Calculated properties

DFT-LDA gives tetragonal Pd9MnCa2 (P4/mmm, tetragonal) a density of states within about 0.4 eV of the Fermi level of 0.832 states/eV per atom, a spin polarisation near the Fermi level of -0.51 % and a largest spin moment on one atom of 3.947 μB.
r2SCAN meta-GGA predicts that orthorhombic Pt2Ag6Mn (Immm, orthorhombic) has a density of states within about 0.4 eV of the Fermi level of 0.262 states/eV per atom, a spin polarisation near the Fermi level of 1.35 % and a largest spin moment on one atom of 4.222 μB.
DFT (PBEsol) gives RuCoAl (F-43m) a density of states within about 0.4 eV of the Fermi level of 0.963 states/eV per atom, a spin polarisation near the Fermi level of 2.70 % and a largest spin moment on one atom of 1.562 μB.
HISS gives orthorhombic V4C3 (Cmmm, orthorhombic) a density of states within about 0.4 eV of the Fermi level of 0.418 states/eV per atom.